Simulation summary

r2SCAN meta-GGA run on zinc-blende GeC finished: bulk modulus = 190 GPa
r2SCAN+rVV10 run on KNaSe in Pnma finished: density = 2.86 g/cm³, energy above competing phases = -44 meV/atom, cohesive energy = 2.91 eV/atom